Computed values

crystal	space group	theory	calculated electronic band gap [eV]
In3Al2As3P2	Cm, #8	HSE06	1.6